{"formula": "PbGaCa2N", "sg": "P21/m, #11", "xc": "r2SCANh", "volume [Å³/atom]": 21.8}
{"formula": "zinc aluminate spinel", "case": "start: HSE06", "xc": "G0W0 from HSE06 with spin-orbit coupling", "computed band gap [eV]": 7.59}
{"formula": "Hf2AsTe2", "sg": "R-3m, #166", "xc": "r2SCAN+rVV10", "energy of formation [eV/atom]": -1.06}
{"formula": "La4Zn2O", "sg": "Fd-3m", "xc": "r2SCAN+rVV10", "energy of formation [eV/atom]": -1.06}
{"formula": "HfScN2", "sg": "P63/mmc, #194", "xc": "r2SCAN+rVV10", "energy of formation [eV/atom]": -2.14}
{"formula": "GaCoGe2", "sg": "Cmcm, #63", "case": "dilute Al solute", "xc": "r2SCAN", "heat of solution of Al [eV]": -0.99, "heat of solution of Al at saturation [eV]": -0.12, "change of volume by one atom of Al [Å³]": -3.1}
{"formula": "spinel nickel orthogermanate", "xc": "HSE06", "bulk modulus in HSE06 [GPa]": 207, "shear modulus in HSE06 [GPa]": 92, "Young's modulus in HSE06 [GPa]": 241, "lab value": "bulk modulus 203 GPa"}
{"formula": "ZnHf2N", "sg": "P63/mmc, #194", "case": "slab: large", "xc": "RPBE", "remark": "−1.26 eV on another face", "adsorption energy of H by RPBE [eV]": -0.99}
{"formula": "Y4CoTe", "sg": "Pnma", "xc": "r2SCAN+rVV10", "net moment [μB/atom]": 0.00}
{"formula": "Cu3Pt4Sb (001) surface", "sg": "I4/mmm, #139", "xc": "r2SCAN", "work function [eV]": 4.45}
{"formula": "Zr3AlN2", "sg": "P63/mmc, #194", "xc": "PBEsol", "bulk modulus [GPa]": 177}
{"formula": "Y6As5Se (10-1) surface", "sg": "C2/m, #12", "xc": "r2SCAN", "surface energy [J/m2]": 0.73}